First-principles data

Within r²SCAN+rVV10, RbYCl4 [C2/c, #15] is found to have an electron effective mass m_e* along the b direction of 4.0 mₑ, an electron effective mass along a direction 17° from [001] of 5.1 mₑ and an effective mass of electrons at an angle of 17° to the normal of the (100) plane of 17 mₑ.